Calculated properties

Compound; Symmetry; System; Functional; Remark; Result
InAl3P4; P-43m, No. 215; Ru at the In position (RuIn), atomically ordered alloy, growth limit most favourable to defect formation, ruthenium and indium chemical potentials of -0.72 and -0.09 eV, respectively, measured from the elements; r2SCAN with HSE06 band edges; not checked against measurements; "formation energy in the +3 charge state with the Fermi level at the valence band maximum 2.34 eV; formation energy in the +2 charge state with the Fermi level at the valence band maximum 1.72 eV; formation energy in the +1 charge state with the Fermi level at the valence band maximum 1.42 eV; formation energy in the 0 charge state with the Fermi level at the valence band maximum 2.62 eV; formation energy in the -1 charge state with the Fermi level at the valence band maximum 4.44 eV; formation energy in the -2 charge state with the Fermi level at the valence band maximum 6.70 eV"
unpassivated GaSb(110) surface; -; "etch step *GaBr + HBr(g) → *GaBr-Br + H (on 1 Sb), where Br is shared with Ga (HBr splitting its H-Br bond; once the site has reacted with 1 HBr), 1.58 nm² slab model"; r2SCAN+rVV10; "the molecule first splits at other atoms; the saddle covers only a later part of the step"; "zero-point correction to the activation barrier (from the start of the path) -0.01 eV; ZPE correction to the transition-state energy relative to the separated reactants 0.03 eV"
oxygen loss from adsorbed MoOBr4 (MoOBr4* → MoBr4* + O*) on the Mo/Si-terminated (110) slab of tetragonal MoSi2; -; -; r2SCAN+rVV10//rev-vdW-DF2; the same calculation in rev-vdW-DF2 missed its lab check; "activation energy (Ea) relative to the adsorbed reactant state 0.55 eV; saddle-point energy with respect to the gaseous reactant -5.24 eV"
AlCl3 adsorbed on Al/Sc-terminated Al3Sc(111) precovered with 2.5 (MeCp) per nm²; -; 2.03 nm² cell; rev-vdW-DF2; "this method missed its lab check on clean surfaces; the surface itself rearranges; the layer rearranges into a higher form than its reference, and a lower one may exist; an adsorbed state may be short-lived; it may split as it lands; may include a further rebuilding of the surface"; adsorption energy (negative values indicate binding) -1.36 eV
H-terminated Si(110) (one H per surface Si atom); -; "etch step (*Si)(*SiH)SiBr2 + Br2(g) → (*SiH)SiBr3 + *SiBr (Br2 breaking the Si-Si back bond; once the site has reacted with 1 HBr), 1.25 nm² slab model"; r2SCAN+rVV10; -; "shorter newly formed Si-Br bond length in the product 2.22 Å; length of the longer of the two newly formed Si-Br bonds in the product 2.26 Å"
layered hexagonal (held flat) AlN with Li on 8.33% of the cation sites and Si on 16.7% of the cation sites; -; stress-free, one quasi-random Al36Si8Li4N48 cell; LDA; not checked against measurements; total energy relative to the wurtzite structure 212.3 meV per formula unit
Rh(MeCp)(chd) adsorbed on Rh(111) precovered with 7.6 CO per nm²; -; 1.57 nm² cell, chd: 1,3-cyclohexadiene; rev-vdW-DF2; -; "Bader net charge Q_ads 0.63 e; work function shift upon adsorption -1.85 eV; highest harmonic wavenumber of the adsorbate 3118 cm-1"
the gas-phase dissociative electron attachment e⁻ + IrCp(OH2) → Ir(OH2)⁻ (as loosely held pieces) + Cp; -; -; CCSD(T)//ωB97X-D3(BJ); "not checked against measurements; a ground state's spin is unsure"; minimum energy thermochemically required for the reaction at 0 K 1.79 eV
subsurface interstitial N under the Co/Si-terminated CoSi(100) surface; -; 1.3 N atoms/nm², most stable site up to 2.15 Å deep; rev-vdW-DF2; -; "signed vertical distance of N above the clean slab's top atoms -1.26 Å; nearest N–Si separation 1.76 Å; nearest N–Co separation 1.83 Å; net Bader charge of N -1.74 e"
hafnium zirconate; P21, No. 4; Au interstitial (Au(i)), ordered alloy; HSE06; "a lower state may be missing; spin-orbit coupling matters here, and is left out; the carriers may be the host's own; less sure for a partly filled d or f shell; the host's gap may be too narrow; this method missed its lab check"; "(3+/+) charge transition level above the VBM 1.76 eV; (3+/+) charge transition level below the CBM 3.98 eV; (+/-) charge transition level above the VBM 3.44 eV; (+/-) charge transition level below the CBM 2.30 eV"
monoclinic ZrO2(-111) hydroxylated to 4.5 bridged OH groups/nm²; -; "C atom (bonded to H, N and 2 C; C-N 1.48 Å, C-C 1.53 to 1.54 Å) of intact adsorbed SiH3(NiPr2), surface coverage 0.75 nm⁻²"; r2SCAN ΔSCF on r2SCAN+rVV10 geometries; "its lab check passed, but had no case like this; a bond of the surface opens"; C 1s binding energy (referenced to the vacuum level of the adsorbate-free surface, calibrated to one measured line) 289.89 eV
dissociation of adsorbed NH3 into adsorbed NH2 and H on NH-precovered Ir(211) (9.1 NH per nm²); -; lateral cell area: 1.09 nm²; optB88-vdW//rev-vdW-DF2; the same calculation in rev-vdW-DF2 missed its lab check on clean surfaces' barriers; "activation energy (Ea) relative to the adsorbed reactant state 1.43 eV; saddle-point energy with respect to the gaseous reactant 0.49 eV; TS energy shift, covered minus clean surface, gas-referenced 0.96 eV"
bare NiSi(010), in the setting Pnma, whose b is the shortest axis; -; "surface Ni atom (bonded to 5 Si, and to B of the adsorbate; 0.1 Å below the adsorbate-free surface's top heavy atom) beside intact adsorbed BH3, coverage 0.89 per nm²"; PBEsol ΔSCF on r2SCAN+rVV10 geometries; "its lab check passed, but had no case like this; the thin slab distorts; the surface is metastable, as it has a lower form"; Ni 2p3/2 relative binding energy (substrate line set to zero) -0.58 eV
an extra La atom in amorphous HfSiO4; -; charge +1, Fermi level at mid-gap, mean over cells' lowest sites; HSE06 on r2SCAN geometries; "not checked against measurements; a learned potential made the glass; charge or spin leaves the guest in some cells"; insertion energy relative to an isolated La atom -7.06 eV
aqueous cleavage of the Si-C bond of SiH-CH2 at a corner of the cage Si4(CH2)6, whose other corners bear H (a cluster model of SiC) by acid hydrolysis with H3O⁺; -; reactants plus 3 explicit H2O, etchant conc. 1 M, dissociative mechanism; r2SCAN-D4/SMD//B3LYP-D4; "this method missed its lab check; the change with temperature is unreliable; probably too high, as the hydronium must stay beside the bond"; "log10 of the pseudo-first-order Eyring rate constant per bond in s⁻¹ at 80 °C and 1 mol/L etchant -13.8; log10 of the pseudo-first-order Eyring rate constant per bond in s⁻¹ at 160 °C and 1 mol/L etchant -10.4"
amorphous In-Ga-O with In:Ga = 1:5; -; "17 O atoms (those within 4 Å of the defect) at an O vacancy holding one H (charge -1; as H on metal; the missing O was bonded to 1 In and 2 Ga; nearest metals Ga at 1.7 Å, In at 1.8 Å, Ga at 2.2 Å, Ga at 3.2 Å and Ga at 3.3 Å)"; r2SCAN; "not checked against measurements; a learned potential made the glass; metals trap two of the electrons, and in HSE06 such forms are almost never as stable as charge +1; without the cell's charged background, about 0.2 eV higher per unit of positive charge"; mean initial-state chemical shift in O 1s binding energy with respect to the same sites in the defect-free host -0.13 eV
amorphous Ga-Zn oxide (Ga:Zn = 2:1); -; "Ga atom (with a share of the trapped electrons; neighbours O at 1.90, 1.95 and 1.95 Å; nearest metal Ga at 2.50 Å; 1.09 Å from the defect) at an O vacancy with one H 3.0 Å away (charge -1; as H on metal; the missing O was bonded to 2 Ga and 2 Zn; the metals nearest to the vacant site are Ga at 1.1 Å, Ga at 1.7 Å, Zn at 2.5 Å, Ga at 3.2 Å and Zn at 3.4 Å)"; r2SCAN ΔSCF; "not checked against measurements; a learned potential made the glass; metals trap two of the electrons; includes a lasting rearrangement of the glass; without the cell's charged background, about 0.2 eV higher per unit of positive charge"; gallium 2p core-level binding energy minus its mean value in the film without defects -0.38 eV
a-SiO2 surface with an areal OH density of 4.1 × 10¹⁴ cm⁻²; -; "reaction O-H* + O-Y(MeCp)2* → (O)2Y(MeCp)* + MeCpH (later ligand exchange; following O-H* + Y(MeCp)3 → O-Y(MeCp)2* + MeCpH; the grafted Y is bonded to one O and one OH of the surface), lateral cell size 1.45 nm²"; HSE06-D3(BJ)//r2SCAN+rVV10; "r2SCAN+rVV10 missed its lab check on barriers; one patch of a glass that a learned potential made"; "activation energy, greatest rise from a minimum to a saddle point 0.83 eV; reverse energy barrier from the product state before desorption 0.71 eV"
Pca21 Hf0.5Zr0.5O2 with S replacing 1.56% of the anions; -; zero stress, one Hf16Zr16O63S SQS supercell, coherent switching, oxygen moving across the cation planes, Pbcm pathway; r2SCAN+rVV10; -; "mean distance moved by the anions relative to the cations 0.662 Å; anion effective charge Z_eff averaged over its displacement -2.04 e"
molybdenum mononitride; Pnma, No. 62; solute K atoms, chemical potentials bounded by the elemental phases or spontaneous vacancy formation, competing compounds not considered; r2SCAN; "this method missed its lab check; the perfect host can distort, which makes this less sure; this route is in doubt"; "equilibrium activation energy for diffusion by the Mo vacancy mechanism, relative to its most stable site (Mo-rich limit) 2.97 eV; equilibrium activation energy for diffusion by the Mo vacancy mechanism, relative to its most stable site (N-rich limit) 1.95 eV"
silicon carbodiimide nitride; Aea2, No. 41; W at the C position (WC), chemical potentials referenced to the elemental phases; r2SCAN with HSE06 band edges; "not converged with the cell's size; not checked against measurements"; "midgap formation energy 3.16 eV; lowest-formation-energy charge state at midgap 0.00 e"
Fe/Ag(100), single adatom at a close-packed step; -; -; r2SCAN+rVV10; "this method missed its lab check on metal adatoms; the adatom is metastable, as it's lower once it enters or rearranges the surface"; adatom adsorption energy at the lower step edge, referenced to the isolated atom (negative if bound) -3.035 eV
the reaction Si3H8* → SiH3SiHSiH3* + H* on Si-terminated NbSi2(10-12) precovered with 7.8 CH3 per nm²; -; 1.53 nm² cell; RPBE//rev-vdW-DF2; "the surface itself rearranges; it may split as it lands; the barrier may be too high, as the path starts above the reactants' lowest state; the layer rearranges into a higher form than its reference, and a lower one may exist; may include a further rebuilding of the surface; the reactant is unbound in this method, so this means little"; activation energy (Ea) relative to the adsorbed reactant state 2.36 eV
V_Si near the interface of ZrO2/SiO2 on Si(001); -; Si region, 7.2 Å from its upper (001) boundary with SiO2 (interface no. 1), 4 Si in the site's first coordination shell; HISS; "one site in one model; a nearby site is lower; a lower state of another sort isn't counted; the defect moves or rebonds away from this site; the same calculation in HSE06 missed its lab check"; effective correlation energy U_eff at charge state 0 0.10 eV
H-saturated diamond(100)-(2×1) dimer rows, one H per dimer atom; -; etch step H2O2(g) → H2O (near the surface, with no covalent bond to it) + O (on a further C and a further H), with the surface's C-H parted (the first reaction of H2O2 near the C-C back bond of (*C)2(*CH)CH), A = 1.01 nm² per surface cell; ωB97M-V//r2SCAN+rVV10; "r2SCAN+rVV10 missed its lab check on barriers; another bond may react more easily; its electronic state is in doubt"; "Ea from the adsorbed state 2.26 eV; transition state energy with respect to the separated reactants 2.03 eV; reverse activation barrier, Ea,rev 5.24 eV; overall barrier (largest rise from any state to a later one) 2.26 eV"
gaseous Si(OMe)3(Me-amd); -; name: (N,N'-dimethylacetamidinato)trimethoxysilane; ωB97X-D3(BJ); -; "largest N–Si–O bond angle 157 °; smallest ∠(O–Si–O) 106 °; largest ∠O–Si–O 110 °"
homogeneous gas-phase protolytic reaction between BClI2 and HI producing BI3 and HCl; -; -; PW6B95-D3(BJ)//ωB97X-D3(BJ); -; enthalpy of reaction at 298 K 23.1 kJ mol⁻¹
heavily doped GaP (F-43m) with 3.12% substitution of P by Te ([Te] = 7.7×10²⁰ cm⁻³); -; neutral dopants in a periodic supercell, undoped r2SCAN lattice parameters, without SOC; TASK on r2SCAN geometries; not checked against measurements; "doped-to-undoped band velocity ratio at the Fermi surface, corrected for supercell band folding 1.01; spectral weight of the unfolded band at the Fermi surface 92 %; Te-projected weight of the band at EF 2.4 %; projected weight of the undoped band on the atom to be replaced, at the Fermi surface 1.2 %"
Ru(CO)5(ads) → Ru(CO)4(ads) + CO(ads) on RuAl(100) (Al termination, Ru precoverage 22.3 nm⁻²); -; lateral cell area: 1.61 nm²; harmonic transition-state theory on RPBE//rev-vdW-DF2; "the program warned about an electronic state; the search may have missed a lower arrangement of the layer; no saddle was found on the path; may be too fast, as any rise to the separated fragments isn't counted"; log₁₀ of the surface reaction probability per collision from the gas phase at 300 °C 0.0
zircon-type hafnium(IV) silicate; -; Si-Y pair (SiHf–YHf), charge -2, spin 1/2, about C1 symmetry, nucleus: Si with 3 O at 1.70 to 1.75 Å, part of the defect and with the most spin; PBEsol on HSE06 geometries; the isotropic part lacks core polarization; "A_iso(²⁹Si) -2336 MHz; silicon-29 dipolar hyperfine coupling constant (A∥ − A_iso)/2 -47.2 MHz"
amorphous In-Ga-Zn oxide (In:Ga:Zn = 1:1:2); -; "O atom (bonded to 3 Zn; to 1 In and 3 Zn without the defect; 3.46 Å from the defect) at an O vacancy (charge +2; the missing O was bonded to 1 Ga and 3 Zn; nearest metals Zn at 2.2 Å, Zn at 2.3 Å, Zn at 2.3 Å, Ga at 2.7 Å and Zn at 3.2 Å)"; HSE06 on r2SCAN geometries; "such values missed their lab check; a learned potential made the glass"; ¹⁷O C_Q 2.11 MHz
amorphous organosilicate dielectric (SiCOH) averaging 0.33 methyl groups per silicon atom (simulated as Si30C10O55H30); -; reaction Si-CH3 + CH3OH → Si-OCH3 + CH4 of one molecule with one Si-CH3 bond, single site chosen for a low-energy transition state: bond length 1.84 Å, Si under attack with 3 O and 1 C neighbors, departing C with 3 H and 1 Si neighbors and angles to the bond of 110°, 111° and 112°; r2SCAN+rVV10; the glass is a bond-switching model; "calculated gamma-point energy gap of the simulation cell before exposure to the molecule 6.20 eV; calculated supercell band gap at Γ with the unreacted molecule nearby 5.03 eV; calculated transition-state band gap at Γ 5.19 eV; calculated cell bandgap at the Γ point after the reaction 5.79 eV"